Computed values

According to HSE06 hybrid DFT, NaHCl2 [Pnnm] (+4.5% uniaxial strain along [010], other dimensions held) has a me* of 0.43 m0. At the MS2 level, CuCAsS [R3m] shows a formation enthalpy of 0.8 eV/atom. At the PET-OMat-S (machine-learned potential) level, ordered CdS₀.₂Se₀.₈ [I4/m] shows a lowest optical phonon frequency at Γ (imaginary shown as negative) of 35.18 1/cm. According to DFT (PBEsol), Mg₂Hg₃ZnS₆ [P3m1] (remark: without LO-TO splitting) has a highest optical phonon frequency at Γ of 377 1/cm. At the r2SCAN meta-GGA level, FeRhCo₂ [P4/mmm] shows a density of states within about 0.2 eV of the Fermi energy of 0.659 states/eV per atom, a mean carrier speed at the Fermi energy of 4.350 10⁵ m/s, a spin polarization near the Fermi level of -52.92 %, a shear modulus (VRH average) of 71.46 GPa, a Young's modulus E in the Hill approximation of 191.3 GPa and a C11 of 245.7 GPa. At the rVV10 level, C2H9N4Te4P [Cc] (at 2.5 GPa) shows a computed minimum vertical band gap of 0.870 eV. At the SevenNet-0 (machine-learned potential) level, CaMgHg₂Al₂ [P3̄m1] shows a C44 of 15.43 GPa, a νH of 0.344, an isotropic aggregate VP of 3.254 km/s, an aggregate shear-wave velocity VS of 1.586 km/s and an elastic-constant Debye temperature TD of 188.4 K. At the r2SCAN+D3(BJ) level, C₂₆H₁₀F₄S₄ [P2₁/c] (external pressure of 2 GPa) shows a me* of 3.83 m0. According to WC, Ag₃Cd [Pm3̄m] (with the lattice vectors of Ag₃In) (remark: doubtful) has a mean carrier speed at the Fermi energy of 12.56 10⁵ m/s. According to HSE06+D3(BJ), SnMo3S2Se6 [P-6m2] (remark: doubtful: it includes the strain energy of another functional's geometry) has a formation enthalpy of -0.5 eV/atom. At the DFT-LDA level, Ta₃Mo₂Rh [P4/mmm] shows a density of states within about 0.2 eV of the Fermi energy of 0.658 states/eV per atom. According to GW (G0W0@r2SCAN), an isolated sheet of ordered MoSSe₀.₅Te₀.₅ has a computed minimum vertical band gap of 2.235 eV. At the DFT (PBEsol) level, ordered Si₀.₅Sn₀.₅ [P3m1] ((0001) plane strained biaxially by -1.5%) shows a computed band gap of 0.3 eV. At the optB88-vdW level, Zr₂IrRu₃ [R3̄m] ((0001)-plane biaxial strain: +1.5%, cell clamped out of plane) shows a computed band gap of 0.0 eV. According to DFT (PBEsol), Sr₂AsBr [R3̄m] has an average volume per atom of 32 Å³/atom. According to DFT (PBEsol), NbV₂As [Cmcm] has a formation enthalpy of -0.4 eV/atom. According to MACE-MPA-0 (machine-learned potential), Lu3CuO6 [P-1] has an average volume per atom of 12 Å³/atom. At the DFT (PBEsol) level, HfAuSiAs [P4/nmm] shows a ρ of 11.37 g cm⁻³, an average nearest-neighbor distance of 2.701 Å, a length of lattice vector a of 3.753 Å, a unit-cell parameter c of 9.922 Å and a ⟨dNN⟩ (Au site, 8-fold coordination) of 2.759 Å. According to r2SCAN meta-GGA, SrCd₂H₆ [C2/m] has an average volume per atom of 16 Å³/atom. According to r2SCAN meta-GGA, CoPdNi2Si4 [Pm] (-1.5% biaxial strain in the (001) plane) has a length of lattice vector a of 5.212 Å, a b lattice parameter of 3.211 Å, a unit-cell parameter c of 5.884 Å, a ρ of 6.664 g cm⁻³, an average nearest-neighbor distance of 2.281 Å and a distance from silicon to the closest atom in its first coordination shell of 2.220 Å. At the vdW-DF-cx level, Sc2Co2Al [Immm] shows a computed band gap of 0.0 eV. According to r2SCAN meta-GGA, post-perovskite Fe2O3 [Cmcm] (-0.8% biaxial strain in the (001) plane) has a magnetic moment per atom of 2.0 μB per atom. When unstrained Fe2O3 (γ, Fd-3m) is measured, the saturation moment per atom is 0.48 μB (per Fe8/3O4 formula unit). According to DFT (PBEsol), FeZr₂Ga₂ [P4/mbm] (with the lattice vectors of FeTi₂Ga₂) has a magnetic moment per atom of 0.1 μB per atom. According to r2SCAN+D3(BJ), Bi4Sb2Se9 [Cm] has a length of lattice vector a of 19.60 Å, a b lattice parameter of 4.102 Å, a unit-cell parameter c of 13.58 Å, a ρ of 6.984 g cm⁻³, an average nearest-neighbor distance of 2.855 Å and a lattice parameter β (conventional cell) of 128.8 deg.